Calculated properties

Co2NiSi5Ti [P3m1] was studied in r²SCAN, where its density of states within about 0.4 eV of the Fermi level equals 0.390 states/eV per atom.

Within rev-vdW-DF2, the Hf3Si2 (101) surface [P4/mbm] (film 9.6 angstroms in thickness) is found to have a work function of 3.92 eV.

Within HSE06, Mn3PtS8 [R-3m] is found to have a calculated gap between filled and empty levels of 0.138 eV and a largest spin moment on one atom of 3.536 μB.

Al4As3GaP2 [Imm2] was studied in r²SCAN, where its energy of formation equals -0.63 eV per atom.

Na incorporated on the Ta sublattice in alpha-CTa2 (substituted fraction x = 1/18) was studied in BEEF-vdW, where its substitution energy equals 4.54 eV.

Within HSE12, a neutral Ag-on-Al antisite in AgAl [P-3] (36-atom cell) is found to have a density of states within about 0.4 eV of the Fermi level of 0.188 states/eV per atom.

Within LDA, the (100) surface of LaPdGeN [P4/nmm] (7.9 Å film) (remark: doubtful: it includes the strain energy of another functional's geometry) is found to have a surface energy of 1.23 J/m².

Within r²SCAN, Ag incorporated on the vanadium sublattice in CsCl-type RuV (substituted fraction x = 1/16) is found to have a lattice constant a of 2.996 Å, a mean distance from the doped site to its 8 nearest neighbours of 2.710 Å and a change in volume per atom of 0.985 %.

B incorporated on the Te sublattice in rock-salt GaTe (substituted fraction x = 1/16) was studied in PBEsol (remark: doubtful), where its substitution energy equals 2.52 eV.

Bi incorporated on the Te sublattice in AgIn3Sb2Te2 [P-4m2] (doped with 12.5% bismuth) was studied in r²SCAN, where its lattice constant a equals 4.602 Å, its lattice constant c equals 13.12 Å, its mean distance from the doped site to its 4 nearest neighbours equals 2.866 Å and its change in volume per atom equals 0.181 %.

the Ag3BiCd2O6 (010) surface [C2/m] (film 10.1 angstroms in thickness) was studied in r²SCAN, where its ionization potential equals 5.18 eV.

the CmPd3 (111) surface [Pm-3m] (film 4.7 angstroms in thickness) was studied in r²SCAN (remark: not the ground state), where its density of states within about 0.2 eV of the Fermi level equals 0.405 states/eV per atom, its spin polarisation near the Fermi level equals 30.59 % and its largest spin moment on one atom equals 6.572 μB.